DFT results

We ran PBEsol (partly with r2SCAN force constants) + T-matrix and Boltzmann transport on Mo on In's site in zinc-blende InAs in F-43m (charge +1, 2 unpaired electrons, no free-carrier scattering, 1e20 defects/cm³) (remark: the same calculation in r2SCAN missed its lab check on dopants that give free carriers; the defect's scattering is probably a little low; leaves out scattering by the defect's spin or reorientation; the host's gap nearly or wholly closes in this functional) and found that its ⟨τph-def⁻¹⟩ at 0.5 THz is 0.075 ns⁻¹, its ⟨τph-def⁻¹⟩ at 1 THz is 4.8 ns⁻¹, its ⟨τph-def⁻¹⟩ at 1.5 THz is 41 ns⁻¹ and its ⟨τph-def⁻¹⟩ at 2 THz is 51 ns⁻¹.